Calculated properties

Formula & Space group & System & Method & Result \\
\hline
NbZr$_{4}$C$_{5}$ & I4/mmm & - & HSE06 & second-order elastic constant C$_{33}$ 551.6 GPa; second-order elastic constant C$_{44}$ 189.9 GPa; Poisson's ratio (Hill) 0.189 \\
WZnCd$_{2}$O$_{6}$ & P2$_{1}$/c & - & r2SCAN & a-axis lattice constant 5.363 Å; unit-cell edge length b 5.501 Å; c lattice constant 9.436 Å \\
K2TlAsCl6 & R3 & Sr substituting for K (site 1 of 2), 1 in 6 & DD-RSH-CAM & total magnetization of the cell 1 Bohr magnetons; maximum atom-resolved spin moment 0.454 Bohr magnetons \\
PdPt$_{2}$Fe$_{3}$ & P4/mmm & - & EAM (force field) & second-order elastic constant C$_{44}$ 88.27 GPa; Poisson's ratio (Hill) 0.367; longitudinal sound speed in the polycrystalline material 4.402 km s⁻¹; aggregate shear-wave velocity V$_{S}$ 2.016 km s⁻¹; Θ$_{D}$ (elastic) 287.8 K \\
Co3Ga3Ge & R-3m & - & HSE06 & density of electronic states g(E) within roughly 0.4 eV on either side of the Fermi level 0.265 states/eV per atom; spin polarisation of the electronic states near the Fermi level 16.55 %; maximum atom-resolved spin moment 0.797 Bohr magnetons \\
ReIn$_{13}$Se$_{14}$ & R3 & - & r2SCAN & calculated max. energy gap near E$_{F}$ 0.647 eV; calculated energy of the lowest unoccupied state relative to the highest occupied state 0.647 eV \\
AgLaMgCa & P4mm & neutral calcium vacancy (VCa), relative to the pure elements, supercell of 32 atoms & PBEsol & defect formation energy 1.39 eV \\
ScTiPd2 & P4/mmm & neutral Sc-on-Pd antisite, 32-atom cell & optB88-vdW & density of electronic states g(E) within roughly 0.4 eV on either side of the Fermi level 1.195 states/eV per atom \\